Nd3 S4 (space group No. 220)
functional: r2SCAN
density: 5.88 g/cm³
experiment: density = 6.02 g/cm³ (x-ray)

F6 K2 Na1 Ni1 (space group No. 139)
functional: r2SCAN+U
remark: elastically unstable
density: 3.35 g/cm³

CaZrGe2O7 (space group C2)
functional: r2SCAN
density: 4.37 g/cm³

Au1 Ca2 Sr2 (space group No. 12)
functional: r2SCAN
remark: elastically unstable
density: 3.63 g/cm³

Co3 Cu1 Zr2 (space group No. 194)
functional: r2SCAN
density: 8.19 g/cm³

Ni1 Ti1 (space group No. 139)
functional: r2SCAN
density: 6.60 g/cm³
experiment: Ni1 Ti1 (phase not stated): density = 6.4 g/cm³

Ni5 Pu1 (space group No. 191)
functional: r2SCAN
density: 11.2 g/cm³
experiment: density = 10.8 g/cm³ (CaZn5 type, X-ray)

VCoGa (space group P63/mmc)
functional: r2SCAN
density: 8.14 g/cm³

Ni2 Pt1 (space group No. 12)
functional: r2SCAN
density: 14 g/cm³

Ag3 Ir1 La4 (space group No. 123)
functional: r2SCAN
density: 8.40 g/cm³

Pu1 Rh3 (space group No. 221)
functional: r2SCAN
density: 14.2 g/cm³

Mg2 Mn3 S8 Sc1 (space group No. 12)
functional: r2SCAN
density: 3.06 g/cm³